First-principles data

crystal  space group  case  theory  remark  result
tetragonal vanadium molybdenum oxide (V2MoO6)  P42/mnm  (0 0 1) surface plane, 4.1 Å thick film  hybrid DFT (HSE06)  -  density of states within about 0.2 eV of the Fermi energy 0.291 states/eV per atom
orthorhombic intermetallic Mg3Ga2Al(0 1 0)  Ibam  14.2 Å thick film  hybrid DFT (HSE06)  doubtful  density of states within about 0.2 eV of the Fermi energy 0.262 states/eV per atom
orthorhombic intermetallic Ti6CrGa5(0 0 1)  Immm  6.0 Å thick film  DFT (PBEsol)  -  density of states within about 0.2 eV of the Fermi energy 1.149 states/eV per atom; largest local spin magnetic moment μ_spin 0.520 μB
orthorhombic intermetallic Ta3Nb2Fe(0 1 0)  Cmmm  13.5 Å thick film  hybrid DFT (HSE06)  -  density of states within about 0.2 eV of the Fermi energy 0.973 states/eV per atom; DOS spin polarization near E_F -1.19 %; largest local spin magnetic moment μ_spin 2.970 μB
TiTaNiAu  P4mm  -  DFT (PBEsol)  -  density of states within about 0.2 eV of the Fermi energy 0.496 states/eV per atom; mean carrier speed at the Fermi energy 4.418 10⁵ m/s; G_Hill 82.56 GPa; aggregate Young's modulus Y (VRH) 216.9 GPa; stiffness matrix element C11 264.5 GPa; stiffness matrix element C12 168.7 GPa
rhombohedral intermetallic Be6NiZn(11-20)  R-3m  3.7 Å thick film  HSE12  -  density of states within about 0.2 eV of the Fermi energy 0.271 states/eV per atom
tetragonal intermetallic RhPt5Pd4  P4/mmm  -  r2SCAN+SOC  -  density of states within about 0.2 eV of the Fermi energy 1.552 states/eV per atom
scandium molybdenum carbide (ScMoC2)  -  film, in (11-20) orientation,, about 8 Å thick, orientation given in the ordered crystal's axes, with hafnium in place of the outermost scandium  DFT (PBEsol)  -  density of states within about 0.2 eV of the Fermi energy 0.571 states/eV per atom; DOS spin polarization near E_F 2.94 %; largest local spin magnetic moment μ_spin 0.249 μB
orthorhombic intermetallic CaLa2Zn(0 0 1)  Immm  6.1 Å thick film  hybrid DFT (HSE06)  doubtful  density of states within about 0.2 eV of the Fermi energy 1.391 states/eV per atom
tetragonal intermetallic CaMgLa2  P4mm  -  hybrid DFT (HSE06)  -  density of states within about 0.2 eV of the Fermi energy 0.993 states/eV per atom; mean carrier speed at the Fermi energy 3.603 10⁵ m/s
intermetallic Fe4Pd4Ni5  -  film, in (100) orientation,, about 9 Å thick, orientation given in the ordered crystal's axes, with manganese in place of the outermost iron  hybrid DFT (HSE06)  doubtful: the cells may be in different spin or electronic states, so their differences needn't come from the stated change  density of states within about 0.2 eV of the Fermi energy 0.270 states/eV per atom; DOS spin polarization near E_F -43.32 %
magnesium lanthanum phosphide (MgLa2P2)  -  film, in (100) orientation,, about 12 Å thick, orientation given in the ordered crystal's axes, with yttrium in place of the outermost lanthanum  HSE12s  -  density of states within about 0.2 eV of the Fermi energy 0.450 states/eV per atom
monoclinic intermetallic Ta6Nb5(0 0 1)  C2/m  12.4 Å thick film  DFT (PBEsol)  -  density of states within about 0.2 eV of the Fermi energy 1.315 states/eV per atom
orthorhombic intermetallic Ir5RhAl6(0 1 0)  Cmmm  6.3 Å thick film  r2SCAN+SOC  doubtful  density of states within about 0.2 eV of the Fermi energy 0.382 states/eV per atom
monoclinic Zr2TaSe5Te  Cm  two-dimensional crystal, thickness of 2 layers  r2SCAN+D3(BJ)-ATM  -  density of states within about 0.2 eV of the Fermi energy 0.357 states/eV per atom
Nb2RhAl3  P63/mmc  (10-10) surface, 13.5 Å film  MS0  -  density of states within about 0.2 eV of the Fermi energy 0.473 states/eV per atom